Computed values

rock-salt ScN in Fm-3m was studied in PET-MAD-S 1.6 (machine-learned potential), where its modulus of rigidity (Hill average) equals 171.0 GPa, its Young's modulus (Voigt–Reuss–Hill average) equals 400.2 GPa, its second-order elastic constant C11 equals 423.3 GPa, its second-order elastic constant C12 equals 91.72 GPa, its second-order elastic constant C44 equals 174.6 GPa and its isotropic Poisson ratio (VRH) equals 0.170. Within WC, B1 lead monosulfide (001) (9.0 Å thick layer) (remark: doubtful: it includes the strain energy of another functional's geometry) is found to have a surface energy γ of 0.4 J m-2.